When Mg3B2O2 (P-3m1) is calculated with rev-vdW-DF2, the energy of formation is -1.7 eV/atom. When Ga$_{9}$Rh$_{3}$La$_{2}$ (Cmcm) is calculated with r2SCAN, the Fermi velocity is 4.18 10⁵ m/s. When Ga$_{2}$MgSiAs$_{4}$ (P222$_{1}$) is calculated with r²SCAN+rVV10, the energy of formation is -0.4 eV/atom. When Tb2GeH3 (Cmcm) is calculated with r2SCAN, the shear modulus is 57 GPa and the Young's modulus is 140 GPa. When AlMgLiF$_{6}$ (P-31c) (temperature: 300) is calculated with r2SCAN, the lattice thermal conductivity along c at 300 K by the Boltzmann equation in r2SCAN is 7.57 W/(m K). We ran r²SCAN+rVV10 on InNaSeS (P3m1) and found that its density is 4.63 g/cm³ and its cohesive energy is 3.43 eV/atom. When Zn$_{4}$B$_{6}$O$_{13}$ (I-43m) is calculated with r2SCAN, the density is 4.27 g/cm³, the energy above competing phases is -39 meV/atom and the cohesive energy is 5.78 eV/atom. We ran HSE06 on Cs6Ta5ReOCl4F30 (P1) and found that its computed least direct gap is 2.79 eV and its computed band gap with spin-orbit coupling is 2.72 eV.